Computed values

Mg2ZnCoF8 in P-1 was studied in HSE, where its net magnetic moment equals 0.25 μB/atom.

The (101) face of Ca1 Mn1 Sb2 in P4/nmm (11.9 Å film) was studied in r²SCAN (remark: not the ground state), where its net magnetic moment equals 0.91 μB/atom.